First-principles data

When ordered Sn$_{0.5}$Ge$_{0.5}$O$_{2}$ (space group P2$_{1}$/c, no. 14) ((001) in-plane biaxial strain of +1%, no out-of-plane cell relaxation) is calculated with HSE06@PBE, the calculated band gap is 2.2 eV. When CsCl-type CsBr ((110) biaxial strain, ε = +2.4%) is calculated with DFT-PBEsol, the calculated band gap is 4.3 eV. In the lab, unstrained CsBr (Pm-3m) shows a band gap of 7.3 eV.